First-principles data

- LuCoIrGe2 in I-4m2: r2SCAN meta-GGA lowest optical phonon at the zone centre (negative if imaginary) 92.43 cm⁻¹
- Be2CdHgSe4 in I-4: DFT (PBEsol) electron effective mass 0.14 m_e